Calculated properties

crystal  symmetry  case  method  remark  surface energy γ [J/m^2]
Sc₃BeBi(111) surface  Pm3̄m, no. 221  -  r²SCAN+rVV10  -  1.41
Ac₂Ni₂Hg(010) surface  Cmmm, no. 65  spin-restricted  r²SCAN+rVV10  -  0.90
CaRu₂B₂(111) surface  Fddd, no. 70  -  r2SCAN meta-GGA  -  1.51
HfSn2S6  P-3m1  (0001) surface  r²SCAN+rVV10  -  0.14
Nd2MgTiO6  P21/m  (10-1) surface  r2SCAN meta-GGA  -  1.41
LaAuAs₂(210) surface  Pnma, no. 62  -  r²SCAN+rVV10  perhaps lowered by a distortion  1.01
CeHfRe₄(0001) surface  P3̄m1, no. 164  -  DFT (PBE)  -  1.95
MgWN₂(0001) surface  P6₃/mmc, no. 194  -  r2SCAN meta-GGA  -  2.65
CaLa2Ir2  Cmmm  (010) surface  r²SCAN+rVV10  -  0.69
PrIrGe  P4/nmm  (001) surface  r2SCAN meta-GGA  -  0.50
LaRuB2  Pnma  (101) surface  DFT (PBE)  -  1.08
LuMgHfN₃(011) surface  Imm2, no. 44  -  r2SCAN meta-GGA  -  1.85